Calculations on a Ga-on-As antisite defect neighboring a Ga-on-As antisite defect in zinc blende gallium arsenide (F4̄3m, #216) (charge -1, spin 1/2, about C1 symmetry, nucleus: As with 4 Ga at 2.44 to 2.47 Å, 3.93 Å from the atom with the most spin) with r2SCAN on HSE06 geometries (remark: sensitive to the k-mesh) yield an eQV_zz/h at the ⁷⁵As nucleus of -39.7 MHz and a Voronoi spin population of the atom of 0.067 electrons.